Computed values

Task: estimate the B3LYP-D4/C-PCM result for the fourth transition state in the aqueous cleavage of the Si-O bond of SiF3-OAs(OH)2 (a cluster model of arsenic-doped oxide) by water (helped by H3PO4) (3 further explicit waters, etchant at 1 mol/L, associative path; at this point: Si-O breaks).
Answer: Si–O(leaving group) distance 2.410 Å and imaginary frequency (absolute value) 48 cm^-1

Task: estimate the B3LYP-D4/C-PCM result for the first transition state in the aqueous cleavage of the Si-O bond of Si(OSi(OH)3)2(OH)-OSi(OH)3 (a cluster model of SiO2) by water (3 further explicit waters, in pure water, associative path; at this point: Si-O forms and H transfer).
Answer: Si–O(leaving group) distance 1.669 Å, imaginary frequency (absolute value) 539 cm^-1, length of the forming Si–O bond 1.886 Å and bond angle between the attacking and departing groups 86 °